rock-salt SnTe [Fm-3m], (001) surface, 9.6 Å film; LDA; VBM depth below vacuum: 4.27 eV
HfSSe, sheet; PBEsol (remark: doubtful); VBM depth below vacuum: 6.56 eV
(11-20)-oriented wurtzite MgTe surface, 11.4 Å thick layer; LDA; VBM depth below vacuum: 6.04 eV
InSe [R3m, No. 160], atomically thin sheet, layer count 3; PBE+D3(BJ); VBM depth below vacuum: 5.48 eV
(100)-oriented ordered Si0.5Ge0.5 surface [Pmma, No. 51], H-terminated 15.8 Å slab; revPBE; VBM depth below vacuum: 4.42 eV
(010)-oriented In2O3 surface [Pbcn, No. 60], 11.0 Å thick layer; r2SCAN; VBM depth below vacuum: 6.59 eV; vs lab value: In2O3 (Ia-3): ionisation energy = 8.15 eV
(100)-oriented Pb3STe2 surface [I4/mmm, No. 139], 4.5 Å thick layer; LDA; VBM depth below vacuum: 4.85 eV
S2Sn, atomically thin sheet; r2SCAN; VBM depth below vacuum: 7.07 eV
(11-20)-oriented ordered HgSe0.5Te0.5 surface [P3m1, No. 156], 6.9 Å thick layer; WC; VBM depth below vacuum: 5.35 eV
(110)-oriented rock-salt ClCs surface [Fm-3m, No. 225], 17.5 Å thick layer; PBEsol; VBM depth below vacuum: 5.48 eV; vs lab value: ClCs (Pm-3m): ionisation energy = 7.71 eV (photoelectric threshold)
(110)-oriented vacancy-ordered double perovskite Br6Cs2Pt surface [Fm-3m, No. 225], 15.0 Å thick layer; r²SCAN+D3(BJ)-ATM; VBM depth below vacuum: 6.63 eV
(11-20)-oriented ordered Mg0.5Zn0.5S surface [R3m, No. 160], 3.9 Å thick layer; PBE; VBM depth below vacuum: 6.39 eV